DFT results

Q: What does r2SCAN+rVV10 give for C26H36Cd2N2S6 (P-1)?
A: The K/G is 2.36, the speed of sound (longitudinal) is 3.36 km s⁻¹, the vt is 1.75 km s⁻¹, the average elastic wave velocity vm is 1.96 km s⁻¹, the θD is 262 K and the κ_min is 0.77 W/(m·K).

Experiment gives CdO (cubic, Fm-3m) a Debye temperature of 415 K.
Task: estimate the DFT-r2SCAN result for CdO (P63mc).
Answer: K/G 6.60, speed of sound (longitudinal) 4.45 km s⁻¹, vt 1.58 km s⁻¹, average elastic wave velocity vm 1.79 km s⁻¹, θD 211 K and κ_min 0.66 W/(m·K)

Task: estimate the r2SCAN+rVV10 result for CdAlBiTe (R3m).
Answer: K/G 2.27, speed of sound (longitudinal) 3.43 km s⁻¹, vt 1.80 km s⁻¹, average elastic wave velocity vm 2.02 km s⁻¹, θD 187 K and κ_min 0.38 W/(m·K)

Q: What does DFT-r2SCAN give for FeCu2Al4 (R-3m) (remark: metallic, and in good metals electrons carry most of the heat)?
A: The K/G is 1.43, the speed of sound (longitudinal) is 6.83 km s⁻¹, the vt is 4.11 km s⁻¹, the average elastic wave velocity vm is 4.54 km s⁻¹, the θD is 563 K and the κ_min is 1.5 W/(m·K).

Task: estimate the DFT-r2SCAN result for CaMg2WN4 (Pmn21).
Answer: K/G 2.31, speed of sound (longitudinal) 6.13 km s⁻¹, vt 3.21 km s⁻¹, average elastic wave velocity vm 3.59 km s⁻¹, θD 444 K and κ_min 1.2 W/(m·K)

Q: What does DFT-r2SCAN give for LaCu6Si2 (P4/mmm) (remark: metallic, and in good metals electrons carry most of the heat)?
A: The K/G is 2.07, the speed of sound (longitudinal) is 5.30 km s⁻¹, the vt is 2.88 km s⁻¹, the average elastic wave velocity vm is 3.21 km s⁻¹, the θD is 391 K and the κ_min is 1.0 W/(m·K).

Task: estimate the DFT-r2SCAN result for ScMn3Ge2 (P63/mmc) (remark: metallic, and in good metals electrons carry most of the heat).
Answer: K/G 2.81, speed of sound (longitudinal) 4.60 km s⁻¹, vt 2.26 km s⁻¹, average elastic wave velocity vm 2.54 km s⁻¹, θD 298 K and κ_min 0.79 W/(m·K)

Task: estimate the DFT-r2SCAN result for Tm3Rh3Ga8 (Immm) (remark: metallic, and in good metals electrons carry most of the heat).
Answer: K/G 2.05, speed of sound (longitudinal) 4.37 km s⁻¹, vt 2.37 km s⁻¹, average elastic wave velocity vm 2.65 km s⁻¹, θD 304 K and κ_min 0.75 W/(m·K)

Task: estimate the r2SCAN+U result for Suzuki-type Na6MnCl8.
Answer: K/G 1.61, speed of sound (longitudinal) 4.37 km s⁻¹, vt 2.54 km s⁻¹, average elastic wave velocity vm 2.82 km s⁻¹, θD 295 K and κ_min 0.65 W/(m·K)

Task: estimate the DFT-r2SCAN result for Y2MnSi2 (C2/m) (remark: metallic, and in good metals electrons carry most of the heat).
Answer: K/G 1.24, speed of sound (longitudinal) 6.18 km s⁻¹, vt 3.85 km s⁻¹, average elastic wave velocity vm 4.24 km s⁻¹, θD 464 K and κ_min 1.0 W/(m·K)

Q: What does r2SCAN+rVV10 give for C9H11AlO2Se (P-1)?
A: The K/G is 2.14, the speed of sound (longitudinal) is 3.12 km s⁻¹, the vt is 1.68 km s⁻¹, the average elastic wave velocity vm is 1.87 km s⁻¹, the θD is 253 K and the κ_min is 0.75 W/(m·K).

Q: What does DFT-r2SCAN give for Nb5W4 (I4/mmm) (remark: metallic, and in good metals electrons carry most of the heat)?
A: The K/G is 3.32, the speed of sound (longitudinal) is 4.96 km s⁻¹, the vt is 2.30 km s⁻¹, the average elastic wave velocity vm is 2.59 km s⁻¹, the θD is 300 K and the κ_min is 0.81 W/(m·K).

Task: estimate the r2SCAN+rVV10 result for Sr8ON4 (F-43m).
Answer: K/G 2.54, speed of sound (longitudinal) 4.23 km s⁻¹, vt 2.15 km s⁻¹, average elastic wave velocity vm 2.41 km s⁻¹, θD 246 K and κ_min 0.56 W/(m·K)

Task: estimate the DFT-r2SCAN result for CaGeF (R-3m).
Answer: K/G 1.53, speed of sound (longitudinal) 5.62 km s⁻¹, vt 3.32 km s⁻¹, average elastic wave velocity vm 3.68 km s⁻¹, θD 415 K and κ_min 0.98 W/(m·K)

Task: estimate the r2SCAN+rVV10 result for CaCuMnTe3 (P21/m) (remark: metallic, and in good metals electrons carry most of the heat).
Answer: K/G 2.41, speed of sound (longitudinal) 3.25 km s⁻¹, vt 1.68 km s⁻¹, average elastic wave velocity vm 1.88 km s⁻¹, θD 190 K and κ_min 0.42 W/(m·K)

Task: estimate the r2SCAN+U result for CdCoF6 (R-3).
Answer: K/G 1.65, speed of sound (longitudinal) 3.58 km s⁻¹, vt 2.07 km s⁻¹, average elastic wave velocity vm 2.30 km s⁻¹, θD 295 K and κ_min 0.80 W/(m·K)

Task: estimate the r2SCAN+rVV10 result for ZrSnSe4 (Imm2).
Answer: K/G 1.98, speed of sound (longitudinal) 2.99 km s⁻¹, vt 1.64 km s⁻¹, average elastic wave velocity vm 1.83 km s⁻¹, θD 183 K and κ_min 0.39 W/(m·K)

Task: estimate the DFT-r2SCAN result for Sc4VRu5 (P4/mmm) (remark: metallic, and in good metals electrons carry most of the heat).
Answer: K/G 2.33, speed of sound (longitudinal) 5.86 km s⁻¹, vt 3.06 km s⁻¹, average elastic wave velocity vm 3.43 km s⁻¹, θD 408 K and κ_min 1.1 W/(m·K)

Q: What does r2SCAN+U give for Sr3Mn2O8 (R-3m)?
A: The K/G is 2.28, the speed of sound (longitudinal) is 5.57 km s⁻¹, the vt is 2.93 km s⁻¹, the average elastic wave velocity vm is 3.28 km s⁻¹, the θD is 408 K and the κ_min is 1.1 W/(m·K).

Q: What does r2SCAN+rVV10 give for LaMg3Sb3 (R-3)?
A: The K/G is 1.61, the speed of sound (longitudinal) is 4.21 km s⁻¹, the vt is 2.45 km s⁻¹, the average elastic wave velocity vm is 2.72 km s⁻¹, the θD is 258 K and the κ_min is 0.52 W/(m·K).

Task: estimate the DFT-r2SCAN result for Mg2ZrRh (P4mm) (remark: metallic, and in good metals electrons carry most of the heat).
Answer: K/G 2.27, speed of sound (longitudinal) 4.58 km s⁻¹, vt 2.41 km s⁻¹, average elastic wave velocity vm 2.70 km s⁻¹, θD 298 K and κ_min 0.72 W/(m·K)

Q: What does DFT-r2SCAN give for Co3AuN (Pm-3m) (remark: metallic, and in good metals electrons carry most of the heat)?
A: The K/G is 2.27, the speed of sound (longitudinal) is 5.41 km s⁻¹, the vt is 2.85 km s⁻¹, the average elastic wave velocity vm is 3.18 km s⁻¹, the θD is 424 K and the κ_min is 1.2 W/(m·K).

Q: What does r2SCAN+U give for MgFe2PdO6 (R3)?
A: The K/G is 2.24, the speed of sound (longitudinal) is 7.66 km s⁻¹, the vt is 4.05 km s⁻¹, the average elastic wave velocity vm is 4.53 km s⁻¹, the θD is 620 K and the κ_min is 1.9 W/(m·K).

Q: What does r2SCAN+U give for PbCoOsO6 (P312)?
A: The K/G is 1.96, the speed of sound (longitudinal) is 4.57 km s⁻¹, the vt is 2.52 km s⁻¹, the average elastic wave velocity vm is 2.81 km s⁻¹, the θD is 358 K and the κ_min is 0.98 W/(m·K).